Simulation summary

Calculations on wurtzite GaN with 25% B on the cation sublattice (stress-free, one quasi-random Ga36B12N48 cell, single domain) with DFT-PBEsol (remark: the same calculation in r2SCAN+rVV10 missed its lab check) yield a piezoelectric constant d33 of 0.6 pm/V, a piezoelectric constant d31 of -0.9 pm/V, a piezoelectric constant d15 of -1.9 pm/V and a piezoelectric constant d33,f of a clamped film (along c) of 0.18 pm/V.
Calculations on wurtzite-type Al0.67Sc0.33N with magnesium substituted on 8.33% and hafnium on 8.33% of the cation sites (stress-free, one quasi-random Al24Sc16Hf4Mg4N48 cell, single domain) with DFT-r2SCAN (remark: the same calculation in r2SCAN+rVV10 missed its lab check) yield a piezoelectric constant d33 of 55.2 pm/V, a piezoelectric constant d31 of -18.8 pm/V, a piezoelectric constant d15 of -1.7 pm/V and a piezoelectric constant d33,f of a clamped film (along c) of 21.55 pm/V.
Calculations on polar orthorhombic (Pca21) ZrO2 with Mg on 6.25% of the cation sites and compensating vacancies on 3.12% of the O sites (stress-free, one quasi-random Zr30Mg2O62 cell, single domain, axis 1 the long one and 3 along the polarization as counted from fluorite) with DFT-PBEsol (remark: not checked against measurements) yield a piezoelectric constant d33 of -1.2 pm/V, a piezoelectric constant d31 of 1.7 pm/V, a piezoelectric constant d32 of -3.7 pm/V, a piezoelectric constant d15 of 0.4 pm/V, a piezoelectric constant d24 of 14.5 pm/V and a piezoelectric constant d33,f of a clamped film (along c) of -2.05 pm/V.
Calculations on wurtzite-type AlN with calcium substituted on 4.17% and hafnium on 4.17% of the cation sites (stress-free, one quasi-random Al44Ca2Hf2N48 cell, single domain) with DFT (LDA) (remark: the same calculation in r2SCAN+rVV10 missed its lab check) yield a piezoelectric constant d33 of 8.7 pm/V, a piezoelectric constant d31 of -3.5 pm/V, a piezoelectric constant d15 of -3.5 pm/V and a piezoelectric constant d33,f of a clamped film (along c) of 5.97 pm/V.
With DFT (LDA), we obtain for wurtzite Ga0.75Sc0.25N with 4.17% Y on the cation sublattice (stress-free, one quasi-random Ga34Sc12Y2N48 cell, single domain) (remark: the same calculation in r2SCAN+rVV10 missed its lab check) a piezoelectric constant d33 of 12.5 pm/V, a piezoelectric constant d31 of -4.9 pm/V, a piezoelectric constant d15 of -4.1 pm/V and a piezoelectric constant d33,f of a clamped film (along c) of 7.42 pm/V.
Calculations on wurtzite GaN with Zn on 8.33% of the cation sites and Hf on 8.33% of the cation sites (stress-free, one quasi-random Ga40Zn4Hf4N48 cell, single domain) with DFT-r2SCAN (remark: the same calculation in r2SCAN+rVV10 missed its lab check) yield a piezoelectric constant d33 of 4.7 pm/V, a piezoelectric constant d31 of -2.1 pm/V, a piezoelectric constant d15 of -3.0 pm/V and a piezoelectric constant d33,f of a clamped film (along c) of 3.34 pm/V.
Calculations on polar orthorhombic (Pca21) ZrO2 with Fe on 6.25% of the cation sites and compensating vacancies on 1.56% of the O sites (stress-free, one quasi-random Zr30Fe2O63 cell, single domain, axis 1 the long one and 3 along the polarization as counted from fluorite) with DFT-PBEsol (remark: not checked against measurements) yield a piezoelectric constant d33 of -1.6 pm/V, a piezoelectric constant d31 of -2.2 pm/V, a piezoelectric constant d32 of -3.4 pm/V, a piezoelectric constant d15 of -3.0 pm/V, a piezoelectric constant d24 of 12.3 pm/V and a piezoelectric constant d33,f of a clamped film (along c) of -3.42 pm/V.
With DFT (LDA), we obtain for wurtzite Al0.75Sc0.25N:Hf with 12.5% cation-site substitution and 4.17% of cation sites vacant for charge compensation (stress-free, one quasi-random Al28Sc12Hf6N48 cell, single domain) (remark: the same calculation in r2SCAN+rVV10 missed its lab check) a piezoelectric constant d33 of 44.3 pm/V, a piezoelectric constant d31 of -14.8 pm/V, a piezoelectric constant d15 of -1.5 pm/V and a piezoelectric constant d33,f of a clamped film (along c) of 20.95 pm/V.
With DFT-r2SCAN, we obtain for polar orthorhombic (Pca21) ZrO2 with N on 3.12% of the anion sites and H on 3.12% of the anion sites (stress-free, Zr32O60N2H2 cell, single domain, axis 1 the long one and 3 along the polarization as counted from fluorite) (remark: not checked against measurements) a piezoelectric constant d33 of -0.8 pm/V, a piezoelectric constant d31 of -3.4 pm/V, a piezoelectric constant d32 of -3.1 pm/V, a piezoelectric constant d15 of -3.2 pm/V, a piezoelectric constant d24 of 8.2 pm/V and a piezoelectric constant d33,f of a clamped film (along c) of -2.72 pm/V.
With DFT-r2SCAN, we obtain for wurtzite ZnO with 8.33% Cd on the cation sublattice (stress-free, one quasi-random Zn44Cd4O48 cell, single domain) (remark: the same calculation in r2SCAN+rVV10 missed its lab check) a piezoelectric constant d33 of 13.3 pm/V, a piezoelectric constant d31 of -6.5 pm/V, a piezoelectric constant d15 of -14.1 pm/V and a piezoelectric constant d33,f of a clamped film (along c) of 6.28 pm/V.
Calculations on hexagonal wurtzite AlN having Mg on 12.5% of its cation sites and compensating vacancies on 4.17% of its N sites (stress-free, one quasi-random Al42Mg6N46 cell, single domain) with DFT (LDA) (remark: the same calculation in r2SCAN+rVV10 missed its lab check) yield a piezoelectric constant d33 of 9.1 pm/V, a piezoelectric constant d31 of -3.5 pm/V, a piezoelectric constant d15 of -4.1 pm/V and a piezoelectric constant d33,f of a clamped film (along c) of 6.42 pm/V.
Calculations on wurtzite AlN with 33.3% Sc on the cation sublattice (stress-free, one quasi-random Al32Sc16N48 cell, single domain) with DFT (LDA) yield a piezoelectric constant d33 of 33.0 pm/V, a piezoelectric constant d31 of -11.7 pm/V, a piezoelectric constant d15 of -2.5 pm/V and a piezoelectric constant d33,f of a clamped film (along c) of 15.29 pm/V.
With DFT-PBEsol, we obtain for wurtzite GaN with Sc on 58.3% of the cation sites (stress-free, one quasi-random Sc28Ga20N48 cell, single domain) (remark: the same calculation in r2SCAN+rVV10 missed its lab check; uncertain, as one strain is very soft) a piezoelectric constant d33 of 157.4 pm/V, a piezoelectric constant d31 of -50.1 pm/V and a piezoelectric constant d15 of -1.1 pm/V.
Calculations on wurtzite-type AlN with indium substituted on 4.17% and lutetium on 4.17% of the cation sites (stress-free, one quasi-random Al44In2Lu2N48 cell, single domain) with DFT (LDA) (remark: the same calculation in r2SCAN+rVV10 missed its lab check) yield a piezoelectric constant d33 of 7.0 pm/V, a piezoelectric constant d31 of -2.9 pm/V, a piezoelectric constant d15 of -3.4 pm/V and a piezoelectric constant d33,f of a clamped film (along c) of 4.96 pm/V.
With DFT-r2SCAN, we obtain for wurtzite-type AlN with beryllium substituted on 25% and tin on 25% of the cation sites (stress-free, one quasi-random Al24Be12Sn12N48 cell, single domain) (remark: the same calculation in r2SCAN+rVV10 missed its lab check) a piezoelectric constant d33 of 6.7 pm/V, a piezoelectric constant d31 of -2.8 pm/V, a piezoelectric constant d15 of -1.9 pm/V and a piezoelectric constant d33,f of a clamped film (along c) of 4.90 pm/V.
With DFT-HSE06, we obtain for GaN (wurtzite), Sc content 50% of all cation sites, adjacent basal planes filled in turn by Sc (stress-free, Ga24Sc24N48 cell, single domain) (remark: the same calculation in r2SCAN+rVV10 missed its lab check) a piezoelectric constant d33 of 7.9 pm/V, a piezoelectric constant d31 of -3.3 pm/V, a piezoelectric constant d15 of -4.6 pm/V and a piezoelectric constant d33,f of a clamped film (along c) of 4.76 pm/V.
Calculations on wurtzite Al0.75Sc0.25N alloyed with Hf at 4.17% of the metal sites and C at 4.17% of the non-metal sites (stress-free, one quasi-random Al34Sc12Hf2C2N46 cell, single domain) with DFT-r2SCAN (remark: the same calculation in r2SCAN+rVV10 missed its lab check) yield a piezoelectric constant d33 of 17.7 pm/V, a piezoelectric constant d31 of -6.3 pm/V, a piezoelectric constant d15 of -2.0 pm/V and a piezoelectric constant d33,f of a clamped film (along c) of 10.64 pm/V.
With DFT-r2SCAN, we obtain for wurtzite AlN with Sc on 50% of the cation sites, with the dopants confined to every second basal plane (stress-free, Al24Sc24N48 cell, single domain) (remark: functionals disagree widely) a piezoelectric constant d33 of 18.1 pm/V and a piezoelectric constant d33,f of a clamped film (along c) of 8.89 pm/V.
With DFT-r2SCAN, we obtain for wz-Al0.67Sc0.33N containing substitutional C and O at anion-site fractions of 2.08% and 2.08%, respectively (stress-free, one quasi-random Al32Sc16CN46O cell, single domain) (remark: the same calculation in r2SCAN+rVV10 missed its lab check) a piezoelectric constant d33 of 20.1 pm/V, a piezoelectric constant d31 of -7.2 pm/V, a piezoelectric constant d15 of -2.2 pm/V and a piezoelectric constant d33,f of a clamped film (along c) of 11.37 pm/V.
Calculations on wurtzite AlN with Ca on 4.17% of the cation sites and Sn on 4.17% of the cation sites (stress-free, one quasi-random Al44Ca2Sn2N48 cell, single domain) with DFT-PBEsol (remark: the same calculation in r2SCAN+rVV10 missed its lab check) yield a piezoelectric constant d33 of 7.0 pm/V, a piezoelectric constant d31 of -2.9 pm/V, a piezoelectric constant d15 of -3.7 pm/V and a piezoelectric constant d33,f of a clamped film (along c) of 5.03 pm/V.
With DFT (LDA), we obtain for wz-Al0.75Sc0.25N containing substitutional C and O at anion-site fractions of 2.08% and 2.08%, respectively (stress-free, one quasi-random Al36Sc12CN46O cell, single domain) (remark: the same calculation in r2SCAN+rVV10 missed its lab check) a piezoelectric constant d33 of 21.1 pm/V, a piezoelectric constant d31 of -7.5 pm/V, a piezoelectric constant d15 of -2.7 pm/V and a piezoelectric constant d33,f of a clamped film (along c) of 12.00 pm/V.
Calculations on wurtzite-type AlN with calcium substituted on 4.17% and silicon on 4.17% of the cation sites (stress-free, one quasi-random Al44Ca2Si2N48 cell, single domain) with DFT (LDA) (remark: the same calculation in r2SCAN+rVV10 missed its lab check) yield a piezoelectric constant d33 of 6.4 pm/V, a piezoelectric constant d31 of -2.7 pm/V, a piezoelectric constant d15 of -3.6 pm/V and a piezoelectric constant d33,f of a clamped film (along c) of 4.64 pm/V.
Calculations on wurtzite-type AlN with boron substituted on 8.33% and lanthanum on 8.33% of the cation sites (stress-free, one quasi-random Al40B4La4N48 cell, single domain) with DFT-r2SCAN (remark: the same calculation in r2SCAN+rVV10 missed its lab check) yield a piezoelectric constant d33 of 7.3 pm/V, a piezoelectric constant d31 of -3.1 pm/V, a piezoelectric constant d15 of -4.5 pm/V and a piezoelectric constant d33,f of a clamped film (along c) of 5.11 pm/V.
Calculations on polar orthorhombic (Pca21) Hf0.5Zr0.5O2 with Zn on 3.12% of the cation sites and compensating vacancies on 1.56% of the O sites (stress-free, one quasi-random Zr16Hf15ZnO63 cell, single domain, axis 1 the long one and 3 along the polarization as counted from fluorite) with DFT (LDA) (remark: not checked against measurements) yield a piezoelectric constant d33 of -2.7 pm/V, a piezoelectric constant d31 of -1.0 pm/V, a piezoelectric constant d32 of -2.7 pm/V, a piezoelectric constant d15 of -1.6 pm/V, a piezoelectric constant d24 of 8.6 pm/V and a piezoelectric constant d33,f of a clamped film (along c) of -3.95 pm/V.